{"compound": "VBr₂", "space_group": "P-3m1", "system": "neutral He in an interstitial position (Heᵢ), cell size N_atoms = 27", "method": "HISS", "remark": "not the ground state", "calculated widest gap in the density of states around E_F [eV]": 4.905, "calculated occupied-unoccupied gap [eV]": 4.905, "total magnetization of the cell [μ_B]": 27, "maximum local spin moment [μ_B]": 2.751}
{"compound": "ordered CdSe₀.₆₂₅Te₀.₃₇₅", "space_group": "P3m1", "system": "neutral Se interstitial (Seᵢ), cell size N_atoms = 48", "method": "B1WC", "calculated widest gap in the density of states around E_F [eV]": 0.807, "calculated occupied-unoccupied gap [eV]": 0.807}